Calculations on Si/Ti-terminated C54-TiSi2(131) with one Si atom 2.8 Å below the surface replaced by Ir (axes a < b < c, Ir relaxes off the site) with BEEF-vdW on rescaled rev-vdW-DF2 geometries (remark: the same calculation in rev-vdW-DF2 missed its lab check on pure metals) yield a reaction energy ΔE for host + Ir(s) → Ir-substituted host + Si(s) of 0.43 eV and an E_segr from a like site at 4.6 Å depth to this site (negative if exothermic) of -0.60 eV.